Calculated properties

NiPdTe(010) surface (space group Pnma), 3.7 Å film; r2SCAN+rVV10 (remark: doubtful: the gap is so narrow that the bands may be crossed or inverted); calculated band gap 0.1 eV
AlAu$_{2}$LaZn(100) surface (space group I$\bar{4}$m2), 6.3 Å film; DFT-PBEsol; density of states within about 0.2 eV of the Fermi level 0.766 states/eV per atom
SnTe$_{3}$ (space group P4/mmm), $\mathrm{In_{Sn}}$ center, 1 in 8; PET-OMat-S (machine-learned potential); substitution energy 0.0 eV
Mg$_{5}$SrY$_{4}$ (space group P4/mmm), $\mathrm{v_{Mg}}^{0}$ center (site 2 of 3), 40-atom cell, from the pure elements; DFT-HSE06 (remark: doubtful: it includes the strain energy of another functional's geometry); formation energy 1.3 eV
Se$_{2}$Si (space group P2$_{1}$/c), $\mathrm{Be_{Si}}$ center (site 2 of 2), 1 in 8; rVV10; calculated widest gap near the Fermi level 1.113 eV; calculated gap between filled and empty levels 1.113 eV; vs experiment: undoped Se2Si (phase not stated): band gap 2.4 eV
Cu$_{2}$P(111) surface (space group Fm$\bar{3}$m), 9.4 Å film; BLYP (remark: doubtful: it includes the strain energy of another functional's geometry); surface energy 0.5 J/m2
H$_{2}$INa$_{3}$, thin film exposing the (100) face, about 9 Å thick (on the ordered crystal's own axes), with Ag for the outermost Na; PBEsol+D3(BJ); electron affinity 3.5 eV
SrVZnF6 (space group P312); DFT-r2SCAN; net magnetic moment 0.3 μB/atom
GeMoO$_{5}$Sr (space group C2/c), $\mathrm{H_{i}}^{0}$ center, 32-atom cell; r2SCAN+D3(BJ); net spin moment of the cell 9 μB; largest spin moment on one atom 1.554 μB
S$_{2}$Si (space group P2$_{1}$/c); r2SCAN0; calculated widest gap near the Fermi level 5.001 eV; calculated gap between filled and empty levels 5.001 eV
ordered Mg$_{0.25}$Zn$_{0.75}$Se (space group P$\bar{4}$3m), $\mathrm{Sb_{Se}}$ center, 1 in 16; DFT-r2SCAN; substitution energy 3.1 eV
MnCoPd2Ni8 (space group I4mm); MACE-MPA-0 (machine-learned potential); bulk modulus 190 GPa